We ran a model fitted to full electron-phonon transport (PBEsol, on bands fitted to HSE06's) on chalcopyrite copper gallium disulfide (I$\bar{4}$2d) (carriers: electrons) and found that its best power factor with electrons, as a mean over directions, by a model fitted to full matrix elements is 8.9 μW/(cm K²).